{"formula": "rhombohedral C5TiWZr3", "sg": "R3m, rhombohedral", "xc": "r²SCAN+SOC", "remark": "doubtful: it includes the strain energy of another functional's geometry", "formation energy [eV per atom]": -0.81}